Calculated properties

When K$_{2}$PuCl$_{5}$ in Pnma is calculated with r2SCAN+rVV10, the energy offset ΔE to the next same-spin valence band is 0.00 eV and the energy distance to the opposite-spin VBM is 2.06 eV.
We ran r2SCAN+rVV10 on TcH$_{2}$Br$_{6}$ in C2/c and found that its energy offset ΔE to the next same-spin valence band is 0.00 eV.
We ran r2SCAN+U on HgZnNiF$_{6}$ in P$\bar{3}$1c and found that its energy offset ΔE to the next same-spin valence band is 0.00 eV.
When Tl$_{2}$MnGeCl$_{6}$ in R$\bar{3}$ is calculated with r2SCAN+U+rVV10, the energy offset ΔE to the next same-spin valence band is 0.42 eV.